First-principles data

formula	symmetry	case	functional	remark	result
baddeleyite-type hafnium(IV) oxide	-	Zr–C complex (Zr_Hf–C_O), charge +1, spin 1/2, on the O site with 3 Hf at a mean 2.08 Å, about C1 symmetry, nucleus: O with 2 Hf at 2.04 to 2.13 Å and 1 Zr at 2.10 Å, 2.74 Å from the atom with the most spin	r²SCAN on HSE06 geometries	in a test radical the isotropic part was over 25% off the all-electron value	isotropic ¹⁷O hyperfine coupling a -8.87 MHz; axial ¹⁷O hyperfine coupling b (A∥ = a + 2b) -4.32 MHz
α-aluminum(III) oxide	-	Cl–C complex (Cl_O–C_Al), charge +1, spin 1/2, about C1 symmetry, nucleus: O with 1 C at 1.35 Å and 2 Al at 1.87 to 2.17 Å, 1.35 Å from the atom with the most spin	PBEsol on HSE06 geometries	-	isotropic ¹⁷O hyperfine coupling a -20.1 MHz; axial ¹⁷O hyperfine coupling b (A∥ = a + 2b) -10.2 MHz; quadrupole coupling eQVzz/h of ¹⁷O -8.27 MHz; net spin on the atom (in its Voronoi cell) 0.057 electrons
monoclinic zirconium(IV) oxide	#14	Tc replacing Zr, charge 0, spin 3/2, about C1 symmetry, nucleus: O with 1 Tc at 2.12 Å and 3 Zr at 2.16 to 2.29 Å, 2.12 Å from the atom with the most spin	PBEsol on HSE06 geometries	-	isotropic ¹⁷O hyperfine coupling a -2.74 MHz; axial ¹⁷O hyperfine coupling b (A∥ = a + 2b) 1.89 MHz; quadrupole coupling eQVzz/h of ¹⁷O -1.85 MHz; net spin on the atom (in its Voronoi cell) 0.071 electrons
rock salt magnesium monoxide	-	Na–Li complex (Na_Mg–Li_Mg), charge -1, spin 1/2, about Cs symmetry, nucleus: O with 6 Mg at 2.11 to 2.17 Å, 2.7 Å from the atom with the most spin	HSE06	HSE06, which gave the structure, may spread the hole too far	isotropic ¹⁷O hyperfine coupling a -16.7 MHz; axial ¹⁷O hyperfine coupling b (A∥ = a + 2b) -23.6 MHz; quadrupole coupling eQVzz/h of ¹⁷O -2.77 MHz; field-gradient asymmetry η 0.19; net spin on the atom (in its Voronoi cell) 0.140 electrons; net s spin on the atom (in its PAW sphere) 0.003 electrons
hafnium zirconate (HfZrO4)	#7	Sr–C complex (Sr_Hf–C_O), polar orthorhombic phase, Hf and Zr in alternate (001) planes, charge +1, spin 1/2, on the O site with 2 Hf and 2 Zr at a mean 2.19 Å, about C1 symmetry, nucleus: O with 1 C at 1.38 Å, 2 Hf at 2.14 to 2.56 Å and 1 Zr at 2.31 Å, 1.38 Å from the atom with the most spin	PBEsol on HSE06 geometries	this charge is never the stable one	isotropic ¹⁷O hyperfine coupling a -2.98 MHz; axial ¹⁷O hyperfine coupling b (A∥ = a + 2b) -14.5 MHz; quadrupole coupling eQVzz/h of ¹⁷O -6.19 MHz; net spin on the atom (in its Voronoi cell) 0.092 electrons